Simulation summary

Sn3Np [P4/mmm], biaxially strained by +0.5% in the (100) plane by HSE06 hybrid DFT -> mean density of states in a window of roughly ±0.4 eV centred on EF 0.429 states/eV per atom, largest local spin magnetic moment μ_spin 3.826 μ_B; vs measured: unstrained Sn3Np (Pm-3m): ordered moment = 0.28 μB (for Np)
CsAgPdSe2 [Imm2] by MACE-MPA-0 (machine-learned potential) -> heat of formation -0.40 eV atom⁻¹